Relaxed structures from a DFT study of Ti on Mg's site next to interstitial H in MgO (Fm-3m)

They can include metastable forms and reference structures, such as a clean host or a free molecule. Learned potentials proposed many of the starting structures, and made any amorphous part.

A periodic cell (HMg79O80Ti, charge -1, net moment 2 μB), relaxed in DD-r2SCAN (33.3% exact exchange):
161
Lattice="4.1658 8.3316 -8.3316 8.3316 8.3316 4.1658 8.3316 -8.3316 4.1658" pbc="T T T"
Mg 4.188 8.353 -8.315
Mg 6.23 8.353 -6.268
Mg 4.151 6.233 -6.232
O 6.245 6.243 -6.246
O 8.334 8.333 -6.246
Mg 8.353 10.432 -6.228
O 8.322 2.086 -4.17
Mg 10.377 2.101 -4.184
Mg 4.162 4.159 -4.153
O 6.247 4.164 -4.163
Mg 8.321 4.179 -4.168
O 10.369 4.207 -4.17
Mg 6.239 6.255 -4.168
O 8.319 6.259 -4.164
Mg 10.401 6.256 -4.168
O 12.488 6.261 -4.165
O 6.245 8.331 -4.156
Mg 8.323 8.34 -4.167
O 10.414 8.333 -4.16
Mg 12.493 8.332 -4.163
Mg 10.42 10.417 -4.155
O 12.499 10.415 -4.161
O 10.423 12.499 -4.161
Mg 12.497 12.501 -4.165
O 4.161 6.216 -4.13
O 8.372 10.418 -4.121
H 13.541 1.043 -3.126
Mg 6.255 0.001 -2.087
O 8.328 0.002 -2.083
Mg 10.398 -0.014 -2.069
O 2.082 2.079 -2.137
Mg 4.162 2.072 -2.074
O 6.257 2.085 -2.086
Mg 8.332 2.085 -2.083
O 10.405 2.082 -2.083
Mg 12.517 2.066 -2.105
O 4.164 4.156 -2.07
Mg 6.246 4.164 -2.078
O 8.327 4.168 -2.082
Mg 10.416 4.16 -2.093
O 12.496 4.17 -2.084
Mg 14.598 4.187 -2.063
O 6.248 6.247 -2.078
Mg 8.328 6.249 -2.084
Mg 12.498 6.245 -2.084
O 10.412 6.25 -2.084
O 14.584 6.261 -2.077
Mg 6.247 8.328 -2.083
O 8.331 8.329 -2.078
Mg 10.414 8.329 -2.082
O 12.5 8.332 -2.084
Mg 14.583 8.332 -2.082
Mg 8.339 10.414 -2.075
O 10.425 10.412 -2.073
Mg 12.5 10.415 -2.079
O 14.579 10.415 -2.085
Mg 10.411 12.495 -2.078
O 12.498 12.492 -2.079
Mg 14.578 12.501 -2.081
O 16.652 12.498 -2.086
O 12.366 -0.13 -1.951
O 14.726 2.229 -1.892
O 2.228 -0.19 -0.147
Mg 6.253 -2.088 0.001
O 8.327 -2.079 -0.001
Mg 10.411 -2.086 0.006
Mg 4.186 -0.019 -0.016
O 6.258 -0.003 0.001
Mg 8.327 -0.001 0.006
O 10.381 -0.003 0.032
Mg 12.481 -0.015 0.018
O 4.223 2.081 0.005
Mg 6.255 2.085 0.003
O 8.329 2.085 0.002
Mg 10.417 2.076 -0.008
O 12.493 2.081 0.006
Mg 14.596 2.1 0.036
Mg 4.162 4.16 0.013
O 6.257 4.171 0.001
Mg 8.333 4.167 -0.002
O 10.413 4.156 -0.012
Mg 12.505 4.159 -0.007
O 14.586 4.205 0.04
Mg 16.668 4.169 0.005
Mg 6.251 6.249 0.003
O 8.331 6.248 -0.004
Mg 10.417 6.237 -0.009
O 12.501 6.248 -0.008
Mg 14.584 6.255 0.007
O 16.668 6.256 0.002
Mg 18.754 6.256 0.006
Mg 8.333 8.33 0.002
O 10.419 8.323 -0.011
Mg 12.505 8.33 -0.005
O 14.59 8.334 -0.007
Mg 16.668 8.332 -0.002
O 18.741 8.331 -0.001
Mg 10.417 10.413 -0.002
O 12.506 10.414 -0.004
Mg 14.581 10.416 0.002
O 10.414 12.495 0
Ti 2.016 2.015 0.069
O 10.419 6.206 2.041
O 12.534 8.328 2.048
Mg 6.242 -4.162 2.081
Mg 10.405 -4.172 2.092
O 8.325 -4.131 2.051
Mg 4.157 -2.077 2.076
O 6.244 -2.076 2.083
Mg 8.327 -2.077 2.08
O 10.411 -2.078 2.088
Mg 12.493 -2.093 2.092
Mg 6.243 0.002 2.086
O 8.323 0.003 2.092
Mg 10.406 -0.001 2.087
O 12.493 -0.002 2.09
O 6.26 2.086 2.094
Mg 8.33 2.084 2.084
O 10.409 2.082 2.083
Mg 12.493 2.081 2.078
O 14.579 2.081 2.09
O 4.203 4.202 2.089
Mg 6.257 4.176 2.086
O 8.332 4.163 2.082
Mg 10.416 4.157 2.069
O 12.498 4.157 2.079
Mg 14.581 4.174 2.088
O 16.663 4.163 2.09
Mg 12.5 6.244 2.079
Mg 16.662 6.245 2.084
O 18.716 6.219 2.088
O 6.259 6.258 2.083
Mg 8.341 6.254 2.087
O 14.587 6.255 2.086
O 8.333 8.332 2.077
Mg 10.432 8.312 2.061
O 8.141 -6.103 4.02
Mg 8.311 -4.145 4.15
Mg 10.431 6.213 4.148
O 10.413 -4.11 4.171
Mg 10.413 -2.077 4.168
O 12.503 -2.076 4.167
O 10.412 0.002 4.167
Mg 12.499 -0.001 4.165
O 14.58 -0.002 4.162
Mg 10.412 2.083 4.163
O 12.486 2.08 4.155
Mg 14.574 2.082 4.159
O 16.659 2.081 4.157
O 10.414 4.156 4.162
Mg 12.504 4.159 4.162
O 14.583 4.161 4.16
Mg 16.664 4.17 4.164
O 8.331 6.243 4.166
O 12.535 6.208 4.161
O 12.496 0.001 6.245
Mg 12.49 2.085 6.238
O 14.537 2.087 6.207
Mg 16.645 2.099 6.228
Mg 12.508 -2.076 6.251
Mg 14.587 0.008 6.252

A periodic cell (HMg79O80Ti, charge +1), relaxed in r2SCAN:
161
Lattice="4.2038 8.4076 -8.4076 8.4076 8.4076 4.2038 8.4076 -8.4076 4.2038" pbc="T T T"
Mg 4.212 6.263 -6.262
O 6.296 6.309 -6.308
Mg 8.411 6.302 -6.3
Mg 6.353 8.421 -6.266
O 12.59 2.011 -4.182
O 8.393 2.114 -4.206
Mg 10.47 2.15 -4.217
O 2.099 4.192 -4.191
Mg 4.2 4.195 -4.193
O 6.297 4.207 -4.203
Mg 8.396 4.212 -4.204
O 10.515 4.204 -4.203
Mg 12.609 4.229 -4.2
O 4.202 6.314 -4.207
Mg 6.309 6.305 -4.195
O 8.407 6.306 -4.204
Mg 10.508 6.31 -4.202
O 12.61 6.308 -4.203
O 6.318 8.41 -4.19
Mg 8.417 8.409 -4.194
O 10.509 8.408 -4.204
O 8.413 10.511 -4.202
Mg 10.511 10.506 -4.204
O 10.52 12.617 -4.204
Mg 6.304 0.001 -2.102
O 8.414 -0.001 -2.112
Mg 10.467 0.009 -2.06
O 12.726 0.114 -2.064
O 2.086 2.084 -2.082
Mg 4.201 2.099 -2.098
O 6.301 2.1 -2.1
Mg 8.399 2.107 -2.102
O 10.513 2.093 -2.106
Mg 12.626 2.15 -2.062
O 14.732 2.12 -2.102
O 4.198 4.199 -2.097
Mg 6.302 4.202 -2.101
O 8.407 4.204 -2.103
Mg 10.506 4.208 -2.098
O 12.612 4.204 -2.108
Mg 14.723 4.212 -2.099
O 6.304 6.304 -2.1
Mg 8.408 6.304 -2.104
O 10.509 6.306 -2.101
Mg 12.612 6.311 -2.102
O 14.713 6.306 -2.103
Mg 6.309 8.408 -2.098
O 8.41 8.406 -2.1
Mg 10.511 8.407 -2.102
O 12.607 8.408 -2.099
Mg 14.705 8.409 -2.107
Mg 8.408 10.508 -2.101
O 10.509 10.507 -2.098
Mg 12.609 10.505 -2.101
O 14.707 10.511 -2.102
Mg 10.501 12.594 -2.091
O 12.609 12.616 -2.11
Mg 14.716 12.605 -2.101
O 18.879 8.522 -0.114
Mg 6.308 -2.103 0.002
O 8.402 -2.103 0.01
Mg 10.5 -2.112 0.018
O 2.012 -0.021 0.022
Mg 4.228 -0.002 0.004
O 6.308 -0.001 -0.001
Mg 8.401 -0.002 0.007
O 10.52 -0.001 -0.006
Mg 12.626 0.014 0.032
Mg 2.108 2.108 0.01
O 4.193 2.088 0.002
Mg 6.307 2.1 -0.001
O 8.409 2.096 -0.006
Mg 10.51 2.107 0.005
O 12.616 2.114 0.013
Mg 14.722 2.11 0.009
Mg 4.202 4.202 0
O 6.304 4.201 -0.001
Mg 8.408 4.193 -0.009
O 10.512 4.203 -0.005
Mg 12.616 4.213 0.008
O 14.717 4.21 0.001
Mg 16.811 4.198 0.002
Mg 6.3 6.299 -0.005
O 8.407 6.31 0
Mg 10.519 6.303 -0.007
O 12.615 6.308 -0.004
Mg 14.712 6.308 -0.002
O 16.822 6.316 0
Mg 18.876 6.263 -0.01
Mg 8.406 8.404 -0.022
O 10.496 8.406 0.013
Mg 12.61 8.408 0
O 14.707 8.41 0.001
Mg 16.783 8.422 -0.015
Mg 10.507 10.505 0.006
O 12.604 10.507 0.005
Mg 14.704 10.514 0
Ti 20.938 8.326 0.082
H 20.038 7.426 0.982
O 4.201 -4.199 2.101
Mg 6.302 -4.196 2.095
O 8.406 -4.215 2.119
Mg 10.506 -4.208 2.108
O 6.304 -2.102 2.104
Mg 8.405 -2.1 2.106
O 10.508 -2.105 2.105
Mg 12.61 -2.104 2.106
O 4.204 0 2.096
Mg 6.309 0 2.105
O 8.409 -0.001 2.1
Mg 10.508 0 2.104
O 12.613 -0.001 2.106
Mg 4.212 2.11 2.106
O 6.305 2.101 2.1
Mg 8.409 2.095 2.096
O 10.511 2.099 2.099
Mg 12.614 2.106 2.107
O 14.716 2.102 2.106
O 4.21 4.209 2.102
Mg 6.306 4.197 2.094
O 8.41 4.19 2.089
Mg 10.518 4.196 2.094
O 12.615 4.207 2.104
Mg 14.714 4.204 2.103
O 16.811 4.196 2.104
O 6.31 6.309 2.109
Mg 8.422 6.266 2.054
O 10.527 6.307 2.084
Mg 12.619 6.304 2.094
O 14.714 6.31 2.102
Mg 16.801 6.297 2.111
O 18.879 6.266 2.142
Mg 10.516 8.398 2.097
O 12.6 8.407 2.117
O 8.387 8.386 2.193
O 8.521 6.268 4.09
O 10.496 -4.215 4.206
Mg 10.507 -2.099 4.203
O 12.609 -2.104 4.203
Mg 8.406 0 4.203
O 10.505 -0.001 4.201
Mg 12.601 0 4.196
O 14.72 -0.002 4.206
O 8.407 2.099 4.202
Mg 10.511 2.096 4.201
O 12.613 2.1 4.202
Mg 14.711 2.11 4.198
O 16.815 2.086 4.218
Mg 8.422 4.172 4.189
O 10.52 4.192 4.201
Mg 12.619 4.196 4.202
O 14.715 4.208 4.202
Mg 16.813 4.201 4.208
Mg 10.557 6.266 4.19
O 12.611 6.314 4.205
Mg 12.605 -2.101 6.298
O 12.598 0.003 6.295
Mg 14.674 0.014 6.258
Mg 12.602 2.109 6.298
O 14.714 2.12 6.289
Mg 16.806 2.108 6.301

A periodic cell (HMg79O80Ti, net moment 1 μB), relaxed in r2SCAN:
161
Lattice="4.2038 8.4076 -8.4076 8.4076 8.4076 4.2038 8.4076 -8.4076 4.2038" pbc="T T T"
Mg 4.213 6.315 -6.304
O 6.309 6.304 -6.308
Mg 6.311 8.406 -6.31
O 8.49 10.425 -4.289
O 8.405 2.101 -4.204
Mg 10.508 2.101 -4.205
O 2.134 4.207 -4.173
Mg 4.212 4.206 -4.194
O 6.308 4.204 -4.203
Mg 8.405 4.204 -4.206
O 10.501 4.202 -4.212
O 4.213 6.308 -4.2
Mg 6.307 6.307 -4.204
O 8.407 6.303 -4.207
Mg 10.51 6.303 -4.207
O 6.308 8.409 -4.202
Mg 8.42 8.393 -4.216
O 10.525 8.389 -4.207
Mg 10.523 10.498 -4.215
O 12.612 10.512 -4.202
O 10.511 12.611 -4.199
Mg 6.308 0.006 -2.103
O 8.408 0.003 -2.102
Mg 10.522 0.008 -2.101
O 12.622 0.008 -2.103
O 2.103 2.099 -2.099
Mg 4.205 2.101 -2.1
O 6.307 2.101 -2.102
Mg 8.409 2.103 -2.104
O 10.508 2.102 -2.105
Mg 12.612 2.106 -2.104
O 14.715 2.105 -2.103
O 4.212 4.202 -2.093
Mg 6.307 4.204 -2.099
O 8.405 4.204 -2.104
Mg 10.5 4.205 -2.113
O 12.583 4.207 -2.129
Mg 14.696 4.217 -2.126
O 16.811 4.202 -2.096
O 6.306 6.302 -2.099
Mg 8.405 6.308 -2.102
O 10.5 6.308 -2.105
Mg 12.602 6.311 -2.108
O 14.707 6.326 -2.122
Mg 16.811 6.303 -2.099
O 8.401 8.413 -2.102
Mg 10.506 8.41 -2.105
O 12.606 8.413 -2.102
Mg 14.708 8.413 -2.107
O 16.811 8.405 -2.095
Mg 8.419 10.509 -2.104
O 10.509 10.514 -2.101
Mg 12.608 10.511 -2.099
O 14.706 10.511 -2.094
Mg 16.805 10.507 -2.096
Mg 10.543 12.63 -2.083
O 12.619 12.614 -2.099
Mg 14.713 12.612 -2.102
O 14.573 4.316 -0.107
Mg 6.314 -2.096 0.005
O 8.412 -2.073 0.028
Mg 10.519 -2.096 0.007
Mg 0.002 0 0
O 2.104 -0.003 -0.004
Mg 4.206 -0.007 -0.007
O 6.308 -0.005 -0.01
Mg 8.412 0.006 0.006
O 10.513 0.006 0.001
Mg 12.613 0.001 0.003
Mg 2.103 2.099 -0.001
O 4.206 2.099 -0.003
Mg 6.311 2.101 -0.004
O 8.411 2.103 -0.005
Mg 10.508 2.101 -0.004
O 12.612 2.103 -0.001
Mg 14.725 2.085 -0.018
Mg 4.206 4.202 0.004
O 6.307 4.203 0.002
Mg 8.405 4.204 -0.001
O 10.5 4.205 -0.004
Mg 12.569 4.219 -0.028
Mg 16.828 4.2 0
Mg 6.303 6.3 0.009
O 8.405 6.306 0.001
Mg 10.499 6.315 -0.003
O 12.583 6.332 -0.002
Mg 14.695 6.334 -0.029
O 16.812 6.301 0.004
Mg 18.921 6.305 0.006
Mg 8.402 8.409 0.001
O 10.501 8.415 0.001
Mg 12.601 8.413 -0.001
O 14.71 8.408 0.004
Mg 16.816 8.407 0
O 18.917 8.409 0
Mg 10.51 10.514 0.003
O 12.612 10.509 0.004
Mg 14.711 10.51 0.002
H 15.739 3.202 1.1
Ti 14.791 4.128 2.026
Mg 6.305 -4.206 2.106
O 8.406 -4.206 2.104
Mg 10.519 -4.204 2.111
Mg 4.205 -2.107 2.093
O 6.305 -2.111 2.095
Mg 8.409 -2.096 2.107
O 10.508 -2.105 2.108
Mg 12.608 -2.107 2.107
O 4.207 -0.021 2.079
Mg 6.308 -0.003 2.098
O 8.408 0.004 2.105
Mg 10.503 -0.007 2.104
O 12.586 -0.025 2.107
Mg 14.696 -0.024 2.116
Mg 4.217 2.09 2.086
O 6.324 2.099 2.082
Mg 8.408 2.102 2.099
O 10.501 2.103 2.102
Mg 12.57 2.075 2.117
Mg 6.307 4.2 2.104
O 8.407 4.204 2.102
Mg 10.498 4.203 2.1
O 12.609 4.192 2.089
O 6.305 6.299 2.11
Mg 8.406 6.305 2.103
O 10.508 6.303 2.101
Mg 12.607 6.3 2.092
O 14.727 6.274 2.098
Mg 16.851 6.337 2.118
O 18.951 6.336 2.106
O 8.407 8.407 2.104
Mg 10.508 8.407 2.101
O 12.617 8.402 2.101
O 14.574 1.995 2.215
O 16.954 4.339 2.239
O 8.407 -6.307 4.2
Mg 8.401 -4.204 4.199
O 10.508 -4.205 4.202
O 8.405 -2.104 4.199
Mg 10.507 -2.098 4.202
O 12.61 -2.108 4.21
Mg 8.407 -0.002 4.204
O 10.503 0.003 4.204
Mg 12.603 -0.007 4.211
O 14.708 -0.023 4.228
Mg 10.5 2.102 4.212
O 12.584 2.1 4.231
Mg 14.695 2.072 4.233
O 16.81 2.105 4.202
Mg 8.407 4.205 4.204
O 10.508 4.204 4.2
Mg 12.607 4.195 4.197
O 14.726 4.201 4.173
Mg 16.85 4.219 4.236
O 8.411 6.306 4.203
Mg 10.51 6.304 4.2
O 12.618 6.293 4.19
Mg 14.711 -0.01 6.313
O 14.71 2.103 6.307
Mg 16.817 2.098 6.307
O 12.614 4.203 6.299

A periodic cell (HMg79O80Ti, charge -1, net moment 2 μB), relaxed in r2SCAN:
161
Lattice="4.2038 8.4076 -8.4076 8.4076 8.4076 4.2038 8.4076 -8.4076 4.2038" pbc="T T T"
Mg 4.191 6.293 -6.291
O 6.303 6.3 -6.303
Mg 6.293 8.432 -6.328
O 8.412 8.408 -6.302
Mg 8.426 10.526 -6.287
O 8.397 2.105 -4.208
Mg 10.471 2.119 -4.222
O 2.102 4.202 -4.203
Mg 4.2 4.198 -4.191
O 6.304 4.202 -4.201
Mg 8.396 4.217 -4.206
O 10.464 4.244 -4.208
O 4.199 6.276 -4.171
Mg 6.297 6.313 -4.206
O 8.395 6.316 -4.202
Mg 10.496 6.313 -4.205
O 12.603 6.317 -4.203
O 6.303 8.407 -4.194
Mg 8.399 8.416 -4.205
O 10.509 8.408 -4.198
Mg 12.607 8.407 -4.201
O 8.448 10.513 -4.159
Mg 10.515 10.512 -4.193
O 12.613 10.509 -4.199
O 10.518 12.614 -4.198
Mg 12.61 12.614 -4.203
H 13.676 1.064 -3.166
O 2.101 2.098 -2.154
Mg 6.312 0.001 -2.105
O 8.405 0.002 -2.102
Mg 10.496 -0.012 -2.09
Mg 4.198 2.091 -2.09
O 6.314 2.104 -2.104
Mg 8.408 2.104 -2.101
O 10.5 2.101 -2.102
Mg 12.634 2.091 -2.126
O 4.202 4.194 -2.089
Mg 6.302 4.202 -2.097
O 8.402 4.205 -2.101
Mg 10.511 4.198 -2.112
O 12.609 4.209 -2.102
Mg 14.73 4.222 -2.084
O 6.304 6.303 -2.098
Mg 8.404 6.306 -2.103
O 10.507 6.307 -2.102
Mg 12.612 6.302 -2.103
O 14.717 6.317 -2.096
Mg 6.304 8.403 -2.102
O 8.407 8.405 -2.097
Mg 10.509 8.405 -2.1
O 12.614 8.408 -2.102
Mg 14.716 8.407 -2.101
Mg 8.415 10.509 -2.093
O 10.52 10.508 -2.091
Mg 12.614 10.51 -2.098
O 14.712 10.509 -2.104
Mg 10.507 12.61 -2.097
O 12.612 12.606 -2.098
Mg 14.711 12.615 -2.1
O 16.804 12.612 -2.105
O 12.489 -0.121 -1.979
O 14.859 2.247 -1.906
O 2.247 -0.194 -0.146
Mg 6.309 -2.107 0.001
O 8.404 -2.097 -0.001
Mg 10.507 -2.105 0.006
Mg 0.024 0.024 0.01
Mg 4.221 -0.016 -0.014
O 6.315 -0.003 0.001
Mg 8.404 -0.001 0.005
O 10.478 -0.002 0.03
Mg 12.597 -0.013 0.015
O 4.259 2.099 0.006
Mg 6.312 2.103 0.003
O 8.404 2.103 0.002
Mg 10.512 2.096 -0.009
O 12.607 2.1 0.005
Mg 14.729 2.119 0.038
Mg 4.197 4.195 0.013
O 6.313 4.208 0.001
Mg 8.409 4.204 -0.002
O 10.508 4.193 -0.012
Mg 12.619 4.198 -0.006
O 14.718 4.243 0.041
Mg 16.819 4.207 0.005
Mg 6.307 6.306 0.003
O 8.407 6.304 -0.004
Mg 10.512 6.294 -0.008
O 12.615 6.305 -0.007
Mg 14.717 6.311 0.007
O 16.82 6.313 0.002
Mg 18.925 6.313 0.005
Mg 8.409 8.405 0.002
O 10.513 8.399 -0.01
Mg 12.619 8.406 -0.004
O 14.723 8.41 -0.007
Mg 16.82 8.407 -0.002
O 18.912 8.407 -0.001
Mg 10.512 10.507 -0.001
O 12.62 10.509 -0.003
Mg 14.713 10.51 0.003
Ti 2.031 2.031 0.072
Mg 6.299 -4.201 2.1
O 8.402 -4.17 2.071
Mg 10.499 -4.213 2.113
Mg 4.196 -2.096 2.095
O 6.301 -2.095 2.102
Mg 8.404 -2.097 2.099
O 10.506 -2.098 2.107
Mg 12.607 -2.112 2.111
Mg 6.3 0.002 2.105
O 8.4 0.003 2.111
Mg 10.502 -0.002 2.105
O 12.607 -0.002 2.108
O 6.316 2.105 2.113
Mg 8.406 2.103 2.103
O 10.504 2.101 2.102
Mg 12.607 2.1 2.097
O 14.712 2.101 2.11
O 4.24 4.239 2.108
Mg 6.313 4.213 2.105
O 8.408 4.201 2.101
Mg 10.511 4.196 2.088
O 12.612 4.195 2.099
Mg 14.714 4.212 2.108
O 16.815 4.202 2.11
O 6.316 6.315 2.102
Mg 8.417 6.311 2.105
O 10.513 6.262 2.06
Mg 12.613 6.302 2.098
O 14.72 6.312 2.106
Mg 16.815 6.303 2.103
O 18.89 6.279 2.107
O 8.408 8.407 2.094
Mg 10.526 8.39 2.083
O 12.647 8.404 2.068
O 8.212 -6.161 4.059
Mg 8.389 -4.186 4.189
O 10.507 -4.15 4.209
Mg 10.508 -2.097 4.206
O 12.616 -2.095 4.205
O 10.506 0.002 4.205
Mg 12.612 -0.001 4.203
O 14.712 -0.002 4.199
Mg 10.507 2.102 4.201
O 12.6 2.099 4.193
Mg 14.707 2.101 4.198
O 16.811 2.1 4.196
O 10.508 4.193 4.2
Mg 12.618 4.198 4.2
O 14.716 4.199 4.199
Mg 16.816 4.208 4.203
O 8.407 6.3 4.204
Mg 10.526 6.268 4.186
O 12.649 6.265 4.199
Mg 12.622 -2.096 6.308
O 12.61 0.001 6.302
Mg 14.719 0.008 6.308
Mg 12.603 2.104 6.295
O 14.67 2.105 6.264
Mg 16.799 2.117 6.288
